First-principles data

At the r²SCAN+rVV10 level, P-doped Mo(110)/bilayer graphene coincidence interface (lowest-energy site, 1.12 nm² per solute atom, 16:22 surface-cell supercell match, 6.2° in-plane twist, strain of -0.1% and -2.6% applied to graphene) (remark: an idealized interface, with no sites tried inside the graphene) shows a minimum P-Mo distance from the solute of 2.54 Å, a minimum P-C distance from the solute of 3.33 Å, a Bader charge of the P solute of -0.99 e, a magnetic moment of the P solute (Hirshfeld) of 0.00 μB and a volume of the Voronoi polyhedron around the P solute of 16.4 Å^3.